Calculated properties

[LAK on r2SCAN geometries] amorphous Ga-Zn oxide (Ga:Zn = 2:1), O vacancy holding one H (charge 0; as H on metal; the missing O was bonded to 3 Ga; nearest metals Ga at 1.7 Å, Ga at 1.7 Å, Ga at 2.0 Å, Ga at 3.3 Å and Zn at 3.4 Å) (remark: not checked against measurements; a learned potential made the glass; this form is never the stable one in HSE06): standard deviation of the full EPR spectrum due to In, Ga and H hyperfine splittings = 129.4 mT, standard deviation of the full EPR spectrum due to In, Ga and H hyperfine splittings excluding the largest-contributing nucleus = 17.4 mT, fractional spin participation ratio in a supercell of approximately 170 atoms = 0.029